- Sr2TiPtO6 (I4/m), Bi(Pt), 1 in 4: r2SCAN+D3(BJ) (remark: doubtful) net μ_spin per cell 0.111 μ_B, max. atomic spin moment ms 0.019 μ_B
- perovskite LuGaO3 (Pnma), (001) surface, 10.3 Å film: HSE06 IP 7.20 eV